First-principles data

monoclinic Bi$_{2}$S$_{2}$Sb$_{2}$Se$_{3}$Te in Cm | HSE06 (remark: doubtful: it includes the strain energy of another functional's geometry) | ΔE$_{mix}$ vs. Cm Bi$_{2}$Sb$_{2}$Se$_{3}$Te$_{3}$ and Cm Bi$_{2}$Sb$_{2}$Se$_{3}$S$_{3}$: -11.02 meV per atom